Computed values

Y6PSe3S2 in C2/m, neutral N interstitial, 36-atom cell, from the pure elements
functional: rev-vdW-DF2
remark: doubtful: it includes the strain energy of another functional's geometry
ΔEf: -0.50 eV

cobalt platinum selenide (CoPt₃Se₈) in R3̄m, no. 166, Pd_Pt, Pd doping level: 8.33%
functional: DFT-LDA
electronic density of states near the Fermi level (within about 0.4 eV): 0.431 states/eV per atom

lanthanum manganese ruthenium phosphide (LaMnRuP₂) in I4̄m2, no. 119
functional: rev-vdW-DF2
electronic density of states near the Fermi level (within about 0.4 eV): 0.693 states/eV per atom

Bi₂OSF₂ (110) in Pmc2₁, no. 26, d_slab = 6.9 Å
functional: HISS+SOC
IP: 7.44 eV